Calculated properties

| Crystal | Symmetry | Case | Theory | Remark | Result | observed |
|---|---|---|---|---|---|---|
| rhombohedral CdBi2S4 | R-3m, no. 166 | - | PET-MAD-S 1.6+D3(BJ) (machine-learned potential) | - | isotropic shear modulus μ (Hill approximation) 23.22 GPa; VRH Young's modulus 58.99 GPa; C11 93.71 GPa; C12 32.54 GPa; C13 24.68 GPa; C33 52.33 GPa | - |
| cubic MoAu3Te4 | P-43m, no. 215 | - | MACE-MPA-0 (machine-learned potential) | - | lowest q = 0 optical phonon frequency ν_opt (minus sign if imaginary) 17.68 cm⁻¹ | - |
| monoclinic ordered HfSe1.25S0.75 | Pm, no. 6 | Pm order with 54% unlike pairs | rVV10 | - | mean atomic volume 25.0 Å³/atom | - |
| tetragonal NaLiRaSnS4 | I-4, no. 82 | - | DFT-r2SCAN | doubtful | direction-averaged hole mass m_h (harmonic mean) 1.515 m_0 | - |
| Rb2KAu3Bi2 | R-3m | - | DFT-HSE06 | - | theoretical minimum direct band gap 1.670 eV | - |
| rhombohedral Na2LiWO3H3 | R3, no. 146 | - | HLE16 | - | electron effective mass m* 3.75 m_0 | - |
| tetragonal V3MoC4 | I4/mmm, no. 139 | - | DFT-r2SCAN | - | bulk modulus B_0 329 GPa | - |
| monoclinic CsAgAu2Se2 | C2/m, no. 12 | +1.6% biaxial strain in the (001) plane | LAK | - | theoretical VBM–CBM gap 2.09 eV | - |
| triclinic C8H6N2O2S4 | P-1, no. 2 | at 6 GPa | HSE06+D3 | - | distance from sulfur to the furthest atom in its first coordination sphere 1.733 Å; volumetric strain -22.19 % | - |
| C4H7I2NS2 | Cc | at 2.5 GPa | mBJ | doubtful | direction-averaged hole mass m_h (harmonic mean) 3.324 m_0 | - |
| rhombohedral CaZnAsI | R-3m, no. 166 | - | MACE-MPA-0+D3(BJ) (machine-learned potential) | without LO-TO splitting | highest optical phonon frequency at Γ 240 cm⁻¹ | - |
| SrCaIrRh3 | R3m | - | PBEsol+DMFT | - | largest screened d-shell local moment in the paramagnetic phase 0.121 Bohr magnetons; largest instantaneous d-electron local moment 1.171 Bohr magnetons; quasiparticle mass renormalization 1.161 | - |
| rhombohedral P8S9 | R-3m, no. 166 | - | r2SCAN+D3(BJ) | - | ΔE_f 0.04 eV atom⁻¹ | - |
| NbRu4Al3 | Cmmm | - | PET-MAD-S 1.6 (machine-learned potential) | - | lowest q = 0 optical phonon frequency ν_opt (minus sign if imaginary) 138.3 cm⁻¹ | - |
| tetragonal Nb5Mo | P4/mmm, no. 123 | +3.6% shear strain between [001] and [110] | DFT-PBEsol | - | DOS within ~0.2 eV of E_F 1.151 states/eV per atom; elastic strain energy 2.607 meV atom⁻¹; shear stress 1.289 GPa | - |
| hexagonal CaPd3Si2 | P6/mmm, no. 191 | - | DFT (LDA) | - | DOS within ~0.2 eV of E_F 0.521 states/eV per atom | - |
| monoclinic HgClI | P2_1/m, no. 11 | - | rev-vdW-DF2 | - | theoretical minimum direct band gap 1.804 eV | - |
| tetragonal Hf5Co4Ge | P4/mmm, no. 123 | - | HISS | doubtful | net magnetization 0.48 Bohr magnetons per atom | - |
| L12 Fe3Ga | Pm-3m | spins parallel | PBEsol+SOC | - | DOS within ~0.2 eV of E_F 0.559 states/eV per atom; maximum atom-resolved spin moment 2.305 Bohr magnetons; maximum absolute local orbital moment 0.061 Bohr magnetons | Fe3Ga (Fm-3m): ordered moment = 1.5 μB (for Fe, 298 K, site A) |
| ScNbRuIn | P4mm | +0.8% uniaxial strain along [100] | DFT-PBEsol | - | DOS within ~0.2 eV of E_F 0.790 states/eV per atom; mean Fermi speed 2.430 10⁵ m/s; elastic strain energy 0.707 meV atom⁻¹; longitudinal stress in uniaxial tension (+) or compression (−) 1.597 GPa | - |
| HfTiZr2O2 | P1 | at 4.5 GPa | mBEEF | - | DOS within ~0.4 eV of E_F 0.314 states/eV per atom | - |
| D03 Fe3Ge | - | - | SCAN+rVV10 | doubtful | ΔE_f -0.15 eV atom⁻¹ | - |
| rhombohedral Pb7Se3Te4 | R-3m, no. 166 | R-3m order with 43% unlike pairs | TASK | - | theoretical VBM–CBM gap 1.59 eV | - |
| cubic dipalladium silicide | Fm-3m, no. 225 | - | vdW-DF3-opt1 | - | DOS within ~0.2 eV of E_F 0.591 states/eV per atom; mean Fermi speed 5.603 10⁵ m/s | - |
| BaAl2SnO6 | P4/mmm | - | DFT-HSE06 | doubtful | theoretical minimum direct band gap 0.896 eV | - |
| double perovskite NaLa2TaO6 | - | +4.5% shear strain between [010] and [001] | PET-OMat-S (machine-learned potential) | - | elastic strain energy 5.262 meV atom⁻¹; shear stress 2.646 GPa | - |
| VSi2 | I4/mmm | - | PBEsol+DMFT | - | largest screened d-shell local moment in the paramagnetic phase 0.164 Bohr magnetons; largest instantaneous d-electron local moment 1.831 Bohr magnetons; quasiparticle mass renormalization 1.186 | - |
| monoclinic Na6AsPS8 | Pm, no. 6 | +1% uniaxial strain along [001] | vdW-DF-cx | doubtful | electron effective mass m* 1.94 m_0 | - |
| rhombohedral Mg3Zn4STe6 | R3m, no. 160 | - | MACE-MPA-0 (machine-learned potential) | - | lowest q = 0 optical phonon frequency ν_opt (minus sign if imaginary) 21.10 cm⁻¹ | - |
| Sn2Ge3SSe4 | R3m | +1.2% biaxial strain in the (10-10) plane | DFT-PBEsol | - | mean atomic volume 23.4 Å³/atom | - |
| VMnAl2 | P4/mmm | - | DFT-r2SCAN | doubtful | mean Fermi speed 3.813 10⁵ m/s; isotropic shear modulus μ (Hill approximation) 87.02 GPa; VRH Young's modulus 212.3 GPa; C11 303.9 GPa; C12 11.86 GPa; C13 74.49 GPa | - |
| Cd3PbTe4 | Pm-3m | - | DFT-r2SCAN | - | ΔE_f -0.39 eV atom⁻¹ | - |